Computed values

With r²SCAN+rVV10, we obtain for the (210) surface of Cd8Te7Se (F-43m) (ending in Cd (out of 3 Cd) over Cd, from the bulk band edges) an electron affinity of 4.65 eV.
With r2SCAN, we obtain for the (011) surface of LaYO3 (Ibca) (ending in O over Y, from the bulk band edges) an electron affinity of 0.53 eV.
With r2SCAN, we obtain for the (02-21) surface of Li2(BH4)(NH2) (R-3) (ending in H over 2 H, from the bulk band edges) an electron affinity of 1.37 eV.
Calculations on a (010) slab of Al3BN4 (Cm) (Al3BN4-terminated, with Al3BN4 beneath, from the bulk band edges) with r2SCAN yield an electron affinity of 1.17 eV.
Calculations on the (110) surface of Na2UO2(BO3) (Cmcm) (ending in O over O, from the bulk band edges) with r²SCAN+U yield an electron affinity of 2.80 eV.
Calculations on a (100) slab of murdochite-type Mg6MnO8 (Mg2MnO4-terminated, with O beneath, from the bulk band edges) with r²SCAN+U yield an electron affinity of 2.92 eV.
Calculations on a (013) slab of strontium gold phosphide SrAu2P4 (Fddd) (P-terminated, with P and SrAu2 beneath, from the bulk band edges) with HSE06 yield an electron affinity of 4.04 eV.
With r2SCAN, we obtain for a (001) slab of Ge7Si25 (P1) (GeSi3-terminated, with Ge2Si2, GeSi3 and GeSi3 beneath, from the bulk band edges) an electron affinity of 4.22 eV.
Calculations on the (11-20) surface of Al4B6O15 (R3) (ending in O over B, from the bulk band edges) with HSE06 yield an electron affinity of 1.13 eV.
With r²SCAN+rVV10, we obtain for a (010) slab of barium copper tin selenide BaCu2SnSe4 (Ama2) (Se-terminated, with 2 Ba beneath, from the bulk band edges) an electron affinity of 2.78 eV.
With HSE06, we obtain for a (010) slab of strontium yttrium aluminum sulfide Sr2YAlS5 (Cmc21) (S-terminated, with S beneath, from the bulk band edges) an electron affinity of 4.22 eV.
With HSE06, we obtain for the (001) surface of SnSO4 (P-1) (ending in half a plane of O over S, from the bulk band edges) an electron affinity of 2.54 eV.